Calculated properties

β-Si3N4(0001) with a mixed termination of 6.0 NH2 nm⁻² and 6.0 NH nm⁻², etch step (*N)2(*NH)Si(CH3) + HF(g) + H2O(g) → (*N)2SiF(CH3)···*NH2 + H2O(g) (HF adding across the Si-N back bond (to *NH), with H2O as the proton's relay), 1.50 nm² cell by HSE06-D3(BJ)//r2SCAN+rVV10 with a ωB97M-V cluster correction (remark: r2SCAN+rVV10 missed its lab check on barriers; a proton is already shared or passed in the adsorbed state) -> intrinsic activation barrier (referenced to the adsorbed reactants) 1.27 eV